a-InGaZnO4 cooled at a rate of 3 × 10¹² K/s, O atom (bonded to 1 Ga and 2 Zn; 3.98 Å from the defect) at an O vacancy holding one H (charge -1; as H on metal; the missing O was bonded to 1 In, 1 Ga and 1 Zn; nearest metals In at 1.7 Å, Ga at 1.8 Å, Zn at 2.1 Å, Zn at 2.8 Å and Ga at 3.1 Å) by LAK on r²SCAN geometries (remark: such values missed their lab check; a learned potential made the glass; metals trap two of the electrons, and in HSE06 such forms are almost never as stable as charge +1) => C_Q (e²qQ/h) of ¹⁷O 4.23 MHz
amorphous gallium-zinc oxide (2:1 Ga:Zn), O atom (bonded to 3 Ga and 1 Zn; to 2 Ga and 1 Zn without the defect; 2.65 Å from the defect) at an O vacancy holding one H (charge +1; as H on metal; the missing O was bonded to 2 Ga and 1 Zn; nearest metals Ga at 1.8 Å, Zn at 2.0 Å, Ga at 2.5 Å, Zn at 3.1 Å and Ga at 3.3 Å) by LAK on r²SCAN geometries (remark: such values missed their lab check; a learned potential made the glass) => C_Q (e²qQ/h) of ¹⁷O 2.89 MHz